{"compound": "zinc-blende AlAs", "system": "Cu_Al center, charge -2, no free-carrier scattering, 1e20 defects/cm³", "method": "HSE06 (partly with r2SCAN force constants) + T-matrix and Boltzmann transport", "remark": "the same calculation in r2SCAN missed its lab check on dopants that give free carriers; the defect's scattering is probably a little low", "lattice thermal conductivity (LTC) at T = 200 K [W/mK]": 57.6, "lattice thermal conductivity (LTC) at T = 400 K [W/mK]": 32.6, "lattice thermal conductivity (LTC) at T = 600 K [W/mK]": 23.4}